Simulation summary

Formula, Case, Functional, Remark, Electric quadrupole interaction constant C_Q(⁶⁷Zn) [MHz]
a-InGaZnO₄ obtained at a quenching rate of 3 K ps⁻¹, "Zn atom (bonded to 6 O; 3.46 Å from the defect) at an O vacancy (charge +2; the missing O was bonded to 2 In and 2 Ga; nearest metals Ga at 2.0 Å, Ga at 2.3 Å, In at 2.5 Å, In at 2.5 Å and Ga at 3.0 Å)", LAK on r2SCAN geometries, such values missed their lab check; a learned potential made the glass, 10.4